Computed values

crystal & space group & case & method & remark & result \\
\hline
reaction C2* → 2 C* on Si-terminated ZrSi2(021) (axes c < a < b) & - & - & rev-vdW-DF2 & this method missed its lab check; a much lower path may exist & barrier height from the adsorbed reactant to the transition state 2.14 eV \\
zinc blende AlN co-doped with 4.17% Ca and 4.17% Ti on the cation sites & - & fully relaxed, single Al$_{44}$Ca$_2$Ti$_2$N$_{48}$ SQS & GGA-PBEsol & not checked against measurements & energy relative to the wurtzite phase 63.9 meV per formula unit \\
indium gallium zinc oxide (ZnInGaO$_4$) & R3m, rhombohedral & Ca-for-Ga substitution, ordered cell, q = -1, no phonon-electron scattering, n$_{def}$ = 1e20 cm⁻³, isotropic average & HSE06 (partly with r2SCAN force constants) + T-matrix and Boltzmann transport & the same calculation in r2SCAN missed its lab check on dopants that give free carriers; the real, disordered material conducts heat much less well & phonon thermal conductivity at 300 K with the defect's mass mismatch but unchanged force constants 25.1 W/m·K \\
H$_2$ adsorbed on bare wurtzite-phase ZnO(10-10) & - & molecular adsorption, coverage 0.75 nm⁻² & rev-vdW-DF2//r2SCAN+rVV10 & - & electronic adsorption energy ΔE$_{ads}$, exothermic negative -0.15 eV \\
cubic boron arsenide & F-43m, cubic & O at an interstitial site, uncharged defects, concentration 1×10^20 cm^-3 & PBEsol (partly with r2SCAN force constants) + T-matrix and Boltzmann transport & the same calculation in r2SCAN missed its lab check; from a small supercell, whose images affect the defect strongly; rough, as an atom is too loosely held to be harmonic & phonon thermal conductivity at 200 K 289 W/m·K; phonon thermal conductivity at 400 K 178 W/m·K; phonon thermal conductivity at 600 K 138 W/m·K \\
4H-silicon carbide & - & C vacancy defect next to a Cl-for-C substitution, both defects at cubic (k) sites of the C sublattice, net magnetic moment 0 μB at q = +3 and 1 μB at q = +2, not the lowest-energy form but a metastable one at q = +3 & HSE06 hybrid DFT & - & generalised configuration coordinate offset ΔQ between the +3 and +2 charge states 1.82 amu^½ Å; maximum atomic displacement between charge states +3 and +2 0.25 Å \\
α-alumina & R-3c, rhombohedral & Al vacancy defect next to a Mg-for-Al substitution, charge -1, spin 1/2, about C1 symmetry, nucleus: O with 3 Al at 1.82 to 1.94 Å and 1 Mg at 1.94 Å, 2.69 Å from the atom with the most spin & HSE06 hybrid DFT & the ground state is unsure & atomic p spin population ρ$_p$ (PAW sphere) 0.014 electrons \\
rhombohedral-stacked MoSe$_2$ bilayer in the AbA BcB configuration & - & stacking sequence read from the bottom up, capital letters denote anions & DFT-LDA & not checked against measurements & VB edge position relative to E$_{vac}$ on the upper side -5.340 eV; CBM vs. vacuum (top surface) -4.230 eV \\
amorphous indium gallium zinc oxide (In:Ga:Zn = 5:1:3 in atomic ratio) with interstitial hydrogen & - & averaged over sites & DD-PBE0 & a learned potential made the glass; not checked against measurements; some of its traps are shallow in r2SCAN, and may ionise in a larger cell & (1−/1+) defect level below the bottom of the conduction band -0.63 eV; energy of the conduction band minimum relative to the (+1/-1) transition level, after any downhill hop at each charge -0.67 eV \\
α-cristobalite SiO$_2$(101) (Si-H coverage 4.9 nm⁻²) & - & reaction Si-H* + MoOCl4 → Si-Cl* + MoHOCl3, simulation cell cross-section 1.63 nm² & HSE06-D3(BJ)//r2SCAN+rVV10 & not checked against measurements & reaction energy before product desorption, relative to the separated reactants -0.96 eV; reaction energy between isolated reactants and isolated products -0.51 eV; energy cost of desorbing the volatile by-product 0.46 eV \\
subsurface boron occupying an interstitial position in Si-terminated CoSi$_2$(111) & - & 2.0 boron atoms per nm², in the most stable of the sites lying 2.58 to 5.16 Å under the surface & r2SCAN+rVV10 on rescaled rev-vdW-DF2 geometries & the same calculation in rev-vdW-DF2 missed its lab check on pure metals; the thin clean slab is slightly more stable with its upper planes slid & E$_{abs}$ = E(host + B) − E(host) − [E(BH$_3$, gas) − 3/2 E(H$_2$, gas)] 1.14 eV; E$_{rel}$ with respect to B_ads 1.36 eV \\
HfO$_2$:(La,Nb) in the polar Pca2₁ phase, on 6.25% and 6.25% of cation sites respectively & - & (001) film, 0% biaxial strain, one Hf$_{28}$La$_2$Nb$_2$O$_{64}$ SQS & HSE06 on r2SCAN+rVV10 geometries & not checked against measurements & calculated band gap E$_g$ (counting any defect levels) 4.59 eV \\
reaction AlH3(N(CH3)3)* → AlH3* + N(CH3)3* on Al/Ni-terminated NiAl(110) precovered with 22.4 Ni per nm² & - & cell cross-section 0.94 nm^2 & RPBE//rev-vdW-DF2 & the barrier may be far too high, as the path may not begin at the reactant's lowest pose; only an estimate, as no saddle converged; the clean surface's value is doubtful & ΔE$_a$,app (covered − clean), with gas-phase reference states -0.70 eV \\
the gas-phase dissociation BMe2(OH) → BMe(OH) + CH3 & - & - & CCSD(T)//ωB97X-D3(BJ) & not checked against measurements & BDE at 0 K 4.38 eV \\
bare RuAl(110) surface & - & surface Ru atom (bonded to 6 Al and 4 Ru, and to Cl of the adsorbate; level with the adsorbate-free surface's top heavy atom; one of 2 alike) beside intact adsorbed MoO2Cl2, surface concentration Γ = 1.00 nm⁻² & PBEsol ΔSCF on r2SCAN+rVV10 geometries & its lab check passed, but had no case like this; partly dissociated, with a bond stretched by over 18%; its calibration, in a metal, may not carry over; at best metastable, as a reacted form is lower & binding energy E$_b$ of the ruthenium 3d5/2 level with respect to the Fermi energy after calibration to one experimental line 278.60 eV \\
substitutional W at the Mo site 3.1 Å below the Si-terminated (112) surface of tetragonal MoSi$_2$ & - & - & r2SCAN+rVV10 on rescaled rev-vdW-DF2 geometries & the same calculation in rev-vdW-DF2 missed its lab check on pure metals & E$_f$(W_Mo) with respect to solid W and Mo 0.51 eV; impurity segregation energy, E(this site) − E(same site type 5.0 Å deep) 0.01 eV \\
the aqueous equilibrium C2H10N2²⁺ ⇌ C2H9N2⁺ + H⁺ & - & ligand, in any protonation state: ethylenediamine & r2SCAN-D4/SMD//B3LYP-D4 with 12 explicit outer waters & the method's mean absolute error on like measurements is 2.0 log units; a structure keeps a stray imaginary mode & pK_a at 25 °C 5.5 \\
non-crystalline In–Ga–Zn oxide with [In]:[Ga]:[Zn] = 3:1:1 & - & O atom (bonded to 3 In and 1 Ga; 2.97 Å from the defect) at an O vacancy holding two H (charge 0; as two H on metals; the missing O was bonded to 2 In and 2 Zn; nearest metals Zn at 1.9 Å, In at 2.2 Å, Zn at 2.5 Å, In at 2.5 Å and Zn at 3.0 Å) & r2SCAN meta-GGA & such values missed their lab check; a learned potential made the glass & NQCC C_Q for ¹⁷O -1.28 MHz; quadrupolar asymmetry parameter η$_Q$ 0.57 \\
beta-gallium oxide & - & interstitial Ga, charge +2, spin 1/2, about Cs symmetry, nucleus: O with 3 Ga at 1.85 to 1.98 Å, 2.94 Å from the atom with the most spin, mean of 2 alike & HSE06 hybrid DFT & this charge is never the stable one & principal component of A(¹⁷O) with the smallest absolute value -75.1 MHz; intermediate-magnitude principal value of the ¹⁷O hyperfine tensor -75.3 MHz; ¹⁷O principal hyperfine coupling constant (largest in magnitude) -115 MHz; core-polarization contribution to the ¹⁷O isotropic hyperfine coupling constant 9.54 MHz \\
H$_2$ adsorbate on Rh(111) precovered with acetylacetonate (acac) at an areal density of 1.3 nm⁻² & - & 1.57 nm² cell, acac: acetylacetonate & rev-vdW-DF2 & it may split as it lands & adsorbate net charge from Bader charge analysis 0.02 e; change in work function due to adsorption -0.07 eV; highest-frequency harmonic mode of the adsorbate 2289 cm^-1 \\
an isolated pair of neutral V and Zr atoms & - & lowest electronic state found, relative to the separate atoms & scalar-relativistic CCSD(T) & not checked against measurements & interaction energy at a separation of 1.6 Å 1.851 eV \\
silicon (Si) & - & substitutional N, total magnetic moment 1 μB for q = 0 and 0 μB for q = -1 & HISS & such values missed their lab check & full width at half maximum of the emission band at 0 K for hole capture at charge -1 0.22 eV \\
gaseous tricarbonyl(2,3-dimethylbutadiene)ruthenium (Ru(dmbd)(CO)3) & - & C atom (bonded to 3 H and C; one of 2 alike), isolated molecule & r2SCAN on r2SCAN+rVV10 geometries & - & ground-state partial charge on C from Bader analysis 0.10 e; atoms-in-molecules (AIM) charge on C with the core vacancy present and its charge counted -1.12 e \\
H-terminated Si$_{0.75}$Ge$_{0.25}$(001)-(2×1) at the in-plane lattice parameter of Si (−1.0% strain) & - & reaction SiH4(g) + H* → SiH3* + H2(g) (exchange with a surface group; the molecule's Si atom gives one of its own H atoms to the leaving group, and takes the surface's) at a surface Si atom, periodic surface cell, 2.36 nm² & transition-state theory on rev-vdW-DF2//r2SCAN+rVV10 & not checked against measurements; one random arrangement of the alloy & log10 of the reaction rate per free site in s⁻¹ from the gas at 1 Torr and 400 °C -10.6; log10 of the reaction rate per free site in s⁻¹ from the gas at 1 Torr and 600 °C -7.0; log10 of the reaction rate per free site in s⁻¹ from the gas at 1 Torr and 800 °C -4.7; log10 of the reaction rate per free site in s⁻¹ from the gas at 1 Torr and 1000 °C -3.0 \\
complex of one Hf-site La dopant and one O vacancy at the (011)-oriented head-to-tail 90° domain wall of polar orthorhombic Hf$_{0.5}$Zr$_{0.5}$O$_2$ (Pca21) & - & a twin that exchanges b and c, by the operation (a,c,b), cations ordered in planes that alternate along a, charge +1, defect at (0, 0, 0) and (0.25, -0.25, -0.25) of the non-polar parent's cell, 3-fold O site, one defect per 75 Å² of wall, wall moving with oxygen staying in its cation tetrahedron & PBEsol on r2SCAN+rVV10 geometries & not checked against measurements & ΔE‡ for motion of the undefected domain wall, same area of wall 0.068 eV \\
As dangling bond (back-bonds to one As, one Ga and one In) near Al$_2$O$_3$ on In$_{0.5}$Ga$_{0.5}$As(001) with an As-terminated surface & - & 1.3 Å deep in In$_{0.5}$Ga$_{0.5}$As, measured from interface 2, its As-terminated (001) bottom face adjoining Al$_2$O$_3$ & HSE06 hybrid DFT & one site in one model; one charge is only metastable; the defect moves or rebonds away from this site; this method failed its lab check on Si and SiC & (+1/-1) charge transition level above the VBM of In$_{0.5}$Ga$_{0.5}$As -0.08 eV; thermodynamic transition level (+1/-1), energy below the conduction band edge of In$_{0.5}$Ga$_{0.5}$As 0.60 eV; +1/-1 trap level above the valence band edge of amorphous Al$_2$O$_3$ 3.50 eV; (+1/-1) charge transition level below the CBM of amorphous Al$_2$O$_3$ 1.94 eV \\
GaN(10-10), with one NH2 on each top Ga and one H on each top N & - & reaction NH2* + H2S → SH* + NH3 (surface group's replacement), 0.99 nm² cell & HSE06-D3(BJ)//r2SCAN+rVV10 & not checked against measurements & adsorption energy prior to reaction, negative for binding -0.45 eV; energy of the separated products relative to the separated reactants -0.64 eV; energy of the separated products relative to the separated reactants, at the best site found -0.79 eV; reaction energy to the adsorbed product state, referenced to the separated reactants, before desorption -1.01 eV; energy needed to release the adsorbed product into the gas phase 0.37 eV \\
Si occupying a single Nb vacancy 1.2 Å below the NbSi$_2$(10-12) surface with Si termination & - & relaxed Si position: off-site & RPBE on rescaled rev-vdW-DF2 geometries & the same calculation in rev-vdW-DF2 missed its lab check on pure metals & E$_f$(Si_Nb) with respect to solid Si and Nb 2.49 eV; impurity segregation energy, E(this site) − E(same site type 4.1 Å deep) -1.48 eV \\
SiGe (F-43m) with In on 6.25% of the Si sites (1.5×10²¹ cm⁻³) & - & ordered alloy, periodic array of neutral dopants, at the undoped r2SCAN lattice, no spin-orbit coupling & TASK on r2SCAN geometries & not checked against measurements & Fermi level position below the valence band maximum of the undoped host at the same hole concentration with a jellium background 0.499 eV \\
a-Si$_3$N$_4$ with an areal density of 4.3 per nm² for NH$_2$ and 4.3 per nm² for NH & - & reaction C2H2N3* + H2 → triazole + H* at a full inhibitor layer of 1,2,4-triazole (bound by triazole + NH2* → C2H2N3* + NH3; 3.4 per nm²), in-plane cell area 1.16 nm², pressure of the gas 10 Pa & transition-state theory on ωB97M-V//r2SCAN+rVV10 & r2SCAN+rVV10 missed its lab check on layers' densities and losses; its edge-sharing tetrahedra may be unusually reactive; one patch of a glass that a learned potential made; the loss may only thin the layer; the slab has a lower form & log10(r$_{net}$ / s⁻¹) per site at 150 °C, competing reactions neglected -33.4; log10(r$_{net}$ / s⁻¹) per site at 250 °C, competing reactions neglected -26.1; log10(r$_{net}$ / s⁻¹) per site at 350 °C, competing reactions neglected -21.2; log10(r$_{net}$ / s⁻¹) per site at 450 °C, competing reactions neglected -17.7 \\
the reaction SiH4* → SiH3* + H* on Ni/Si-terminated NiSi(111) & - & - & optB88-vdW//rev-vdW-DF2 & not checked against measurements & Δ$_r$E for separately adsorbed species -1.19 eV \\
missing O atom near the interface of amorphous HfO$_2$ with amorphous InGaZn$_4$O$_7$ & - & site with 1 Ga, 1 In and 2 Zn neighbors in amorphous InGaZn$_4$O$_7$, 6.6 Å away from interface 2 & HSE06 hybrid DFT & one site in one model; a lower structure may be missing; this method missed its lab check & effective correlation energy U for defect charge q = +1 -1.17 eV \\